Calculated properties

1. α-quartz silicon dioxide (#154), germanium at the silicon position (GeSi), charge -1, spin 1/2, about C1 symmetry, nucleus: O with 1 Si at 1.59 Å and 1 Ge at 1.88 Å, 1.88 Å from the atom with the most spin, mean of 2 alike: PBEsol on HSE06 geometries (remark: a lower, rearranged state exists) isotropic ¹⁷O hyperfine coupling a -127 MHz, axial ¹⁷O hyperfine coupling b (A∥ = a + 2b) -29.9 MHz, net spin on the atom (in its Voronoi cell) 0.191 electrons
2. alpha-aluminium oxide (#167), vacancy–silicon complex (VO–SiAl), charge 0, spin 1/2, about C1 symmetry, nucleus: O with 4 Al at 1.83 to 2.02 Å, 4.35 Å from the atom with the most spin: HSE06 (remark: this charge is never the stable one) isotropic ¹⁷O hyperfine coupling a -85.6 MHz, axial ¹⁷O hyperfine coupling b (A∥ = a + 2b) -7.72 MHz, quadrupole coupling eQVzz/h of ¹⁷O 2.34 MHz, field-gradient asymmetry η 0.49, net spin on the atom (in its Voronoi cell) 0.057 electrons, net s spin on the atom (in its PAW sphere) 0.009 electrons